Simulation summary

* tetragonal Ag2Au8Sb [P4/mmm, #123]: DFT-r2SCAN mean interband ε″ (800–2500 nm) 45
* monoclinic Ca2CuGa3 [Cm, #8]: DFT-r2SCAN mean interband ε″ (800–2500 nm) 25
* Ti4Ru3Al [Pmmm]: DFT-r2SCAN mean interband ε″ (800–2500 nm) 32
* Ti2GeSi3 [C2221]: DFT-r2SCAN mean interband ε″ (800–2500 nm) 24
* tetragonal CaAgAu2Ga [I-4m2, #119]: DFT-r2SCAN mean interband ε″ (800–2500 nm) 38
* TiFe2Ni [P4/mmm]: DFT-r2SCAN mean interband ε″ (800–2500 nm) 29
* tetragonal ScMgZr2O [P4/mmm, #123]: DFT-r2SCAN mean interband ε″ (800–2500 nm) 29
* orthorhombic ZrNiAl3 [Pnma, #62]: DFT-r2SCAN mean interband ε″ (800–2500 nm) 30
* tetragonal TaNiPtCu [I-4m2, #119]: DFT-r2SCAN mean interband ε″ (800–2500 nm) 34
* orthorhombic SrAg2AlSi [Imm2, #44]: DFT-r2SCAN mean interband ε″ (800–2500 nm) 12
* AgAuZn2 [P4/mmm]: DFT-r2SCAN mean interband ε″ (800–2500 nm) 12
* Ag2AuF [P4/mmm]: DFT-r2SCAN mean interband ε″ (800–2500 nm) 7.2
* HfCrC [P-62m]: DFT-r2SCAN mean interband ε″ (800–2500 nm) 21
* cubic CaIn5S8 [F-43m, #216]: r2SCAN+rVV10 mean interband ε″ (800–2500 nm) 1.4
* tetragonal Cu3Ag4 [I4mm, #107]: DFT-r2SCAN mean interband ε″ (800–2500 nm) 8.0
* MgIrIn4 [I4/mcm]: DFT-r2SCAN mean interband ε″ (800–2500 nm) 36
* tetragonal InSn2Te4 [I-42d, #122]: r2SCAN+rVV10 mean interband ε″ (800–2500 nm) 6.9
* MgAl2 [P63/mmc]: DFT-r2SCAN mean interband ε″ (800–2500 nm) 100
* orthorhombic ThTcAl [Pnma, #62]: DFT-r2SCAN mean interband ε″ (800–2500 nm) 42
* hexagonal SrGaGe [P6_3/mmc, #194]: DFT-r2SCAN mean interband ε″ (800–2500 nm) 14
* orthorhombic Sc8Ru2Al [Imm2, #44]: DFT-r2SCAN mean interband ε″ (800–2500 nm) 33
* CaZrPt2Ga2 [P-3m1]: DFT-r2SCAN mean interband ε″ (800–2500 nm) 20
* monoclinic HfZr5N4 [C2/m, #12]: DFT-r2SCAN mean interband ε″ (800–2500 nm) 30
* La2Rh5C3 [P4/mbm]: DFT-r2SCAN mean interband ε″ (800–2500 nm) 32